Computed values

crystal & system & theory & remark & log10(reaction probability per collision from the gas) at 300 °C, site blocking by the layer ignored \\
\hline
reaction Mo(PhMe)2* → Mo(PhMe)* + PhMe* on Mo(110) precovered with 9.1 NH per nm² & surface cell area 1.75 nm² & harmonic transition-state theory on r²SCAN+rVV10//rev-vdW-DF2 & the same calculation in rev-vdW-DF2 missed its lab check on clean surfaces' barriers; the layer has a lower arrangement that the search missed; the path may rise further; any barrier to entering the layer is left out; only an estimate, as no saddle converged; may be too fast, as any rise to the separated fragments isn't counted & -0.5 \\